DFT results

Calculations on Cl replacing Se in Zr$_3$Ti$_3$CoSe$_2$ (P$\bar{6}$2m) (25% Cl) with PBEsol+DMFT yield a largest lasting moment of a d shell in the paramagnet of 0.162 μB and a largest instantaneous moment of a d shell of 1.633 μB.
Calculations on the (110) surface of Zr3PtN (Cmcm) (12.8 Å film) with DFT-PBEsol yield a surface energy of 2.19 J/m².
With hybrid DFT (HSE06), we obtain for IrNi$_5$(10$\bar{1}$0) surface (P$\bar{6}$2m) (11.3 Å film) a computed band gap of 0.00 eV.
With DFT (r2SCAN), we obtain for a neutral Ga vacancy defect (site 7 of 8) in ordered GaP$_{0.125}$As$_{0.5}$Sb$_{0.375}$ (R3m) (48-atom cell) (remark: doubtful) a net spin moment of the cell of 1 μB.
With hybrid DFT (HSE06), we obtain for Cl replacing O (2-fold site) in NaCdVO$_4$ (Cmcm) (1 in 16) a substitution energy of 2.02 eV.
With optB88-vdW, we obtain for Nb5SiAs2 (C2/c) a density of states within about 0.4 eV of the Fermi level of 0.572 states/eV per atom.
With hybrid DFT (HSE06), we obtain for ScMo5 (Cmmm) a computed band gap of 0.00 eV.
Calculations on a neutral Cs vacancy defect in cubic perovskite cesium cadmium chloride (35-atom cell, from the pure elements) with DFT (LDA) (remark: doubtful: it includes the strain energy of another functional's geometry) yield a formation energy of 6.03 eV.